Simulation summary

## polar orthorhombic (Pca21) Hf0.5Zr0.5O2 with Ti on 12.5% of the cation sites, clamped to the polar phase's (111) plane at +2% biaxial strain, in its own lowest orientation, one quasi-random Hf14Zr14Ti4O64 cell
HSE06 on r2SCAN+rVV10 geometries results
remark: not checked against measurements
energy difference from the polar Pca2_1 film, E − E_film(Pca2_1): 0.0 meV per formula unit

## a free-standing (110) film of 6 cation layers cut from rutile (P42/mnm) GeO2, 2×1 cell, bare, doped with 2 Al for Ge and 1 O vacancy per 36 Å² cell, dopants in the second cation layer
r2SCAN on r2SCAN+rVV10 geometries results
remark: not checked against measurements
solution energy (taking up corundum and giving off rutile GeO2): 0.565 eV per Al
ΔE_vac(doped) − ΔE_vac(undoped) with ΔE_vac taken as dopant-side face minus far face: -2.19 eV

## W2N (space group I41/amd), free-standing 0.79 nm thick (001) film, 12 atomic layers, both faces W-terminated and cut 0.14 Å above the next N layer
r²SCAN results
DOS at EF: 0.390 states/(eV atom)

## amorphous In-Ga-Zn oxide (In:Ga:Zn = 2:3:1), In atom (bonded to 5 O at 2.07 to 2.17 Å), defect-free, quenched sample 6
LAK on r2SCAN geometries results
remark: such values missed their lab check, which had only other elements; a learned potential made the glass
C_Q (e²qQ/h) of ¹¹⁵In: 278 MHz

## InAlP2 (space group P-4m2), substitutional Fe impurity at the Al site (Fe_Al), under the most favourable growth conditions for the dopant, Δμ_Fe = -0.14 eV and Δμ_Al = -0.74 eV relative to the elemental phases
r2SCAN with HSE06 band edges results
remark: not checked against measurements
energy of formation for net charge +3 with the electron chemical potential at the VBM: 2.30 eV
energy of formation for net charge +2 with the electron chemical potential at the VBM: 1.72 eV
energy of formation for net charge 0 with the electron chemical potential at the VBM: 1.42 eV
energy of formation for net charge -1 with the electron chemical potential at the VBM: 2.53 eV
energy of formation for net charge -2 with the electron chemical potential at the VBM: 4.70 eV
formation energy (EF = Eg/2): 1.40 eV

## amorphous Ir65Ta35, melt-quenched
GGA-PBEsol results
remark: a learned potential made the glass
typical nearest-neighbor distance rNN among Ta atoms: 3.06 Å
representative nearest-Ir distance for Ta atoms: 2.57 Å
typical nearest-neighbor distance rNN among Ir atoms: 2.63 Å

## diamond(111), with one H on each top C atom, after adsorbing 1.1 HF per nm², reaction HF(g) → HF(surface, split or whole), cell area 0.88 nm²
RPBE//r2SCAN+rVV10 results
remark: r2SCAN+rVV10 missed its lab check on metals; a rebuilt layer, which a real surface needn't reach; this coverage is unstable against its neighbours, or a lower structure was missed
average reaction energy from zero to this coverage: 2.97 eV

## the aqueous equilibrium [Sb(OH)6]⁻ + H4SiO4 ⇌ [Sb(H3SiO4)(OH)5]⁻ + H2O, ligand, in any protonation state: silicate
PBE0-D3(BJ)/SMD//B3LYP-D4 with 12 explicit outer waters results
remark: not checked against measurements, and ωB97M-V/SMD's mean absolute error on binding constants is 2.5 log units
log_10 K (25 °C): 2.3

## gaseous FeCpEt(CO)2, name: dicarbonyl(cyclopentadienyl)(ethyl)iron
binary-encounter-Bethe (BEB) theory on G0W0 levels//ωB97X-D3(BJ) results
remark: not checked against measurements
total ionisation cross section σ_ion for 8 eV electrons: 0.0131 Å²
total ionisation cross section σ_ion for 10 eV electrons: 0.618 Å²
total ionisation cross section σ_ion for 12 eV electrons: 1.61 Å²
total ionisation cross section σ_ion for 15 eV electrons: 3.84 Å²
total ionisation cross section σ_ion for 20 eV electrons: 9.23 Å²
total ionisation cross section σ_ion for 30 eV electrons: 17.8 Å²

## oxygen vacancy with an added hydrogen atom near the interface of orthorhombic HfO2(100) deposited on amorphous SiO2, 0.3 Å from interface 1, on the orthorhombic HfO2 side
HSE06 results
remark: one site in one model; includes a wider rearrangement of the stack; this method missed its lab check
CTL (+1/-1) relative to the o-HfO2 VBM: 4.22 eV

## hexagonal La2O3 (space group P-3m1), C on La's site, net spin 1 μB at charge -2 and 2 μB at charge -3, in a metastable form at charge -3
HSE06 + one-dimensional multiphonon theory results
remark: it has rearranged away from the named sites; one charge is never the lowest (negative U); the same atoms are lower as another defect; such values missed their lab check badly, and real capture can be far faster
direct non-radiative multiphonon capture cross-section for electrons at 300 K, defect initially in charge state -2: 2.7e-18 cm²
direct non-radiative multiphonon capture cross-section for electrons at 150 K, defect initially in charge state -2: 7.9e-20 cm²
direct non-radiative multiphonon capture cross-section for electrons at 450 K, defect initially in charge state -2: 1.4e-17 cm²
Cn (300 K, direct multiphonon capture, defect charge q = -2 before capture): 3.1e-11 cm³/s
local Arrhenius activation energy of the electron-capture cross-section σn at about 300 K, trap charge -2 before capture: 0.12 eV

## SiO2 on Si(001) under 1.5% biaxial compression, O atom (bonded to 2 Si at 1.60 to 1.62 Å with an angle of 146°; 3.3 Å from the defect's centre; 4.3 Å into the amorphous SiO2 from the other interface) at interstitial H (charge -1; 5.1 Å into the amorphous SiO2 from the interface) in a stack
r2SCAN ΔSCF on HSE06 geometries results
remark: atoms' shifts narrowly missed their lab check; one small model of the interface
oxygen 1s binding energy minus its average over the interior of the amorphous SiO2 lacking the defect: -1.12 eV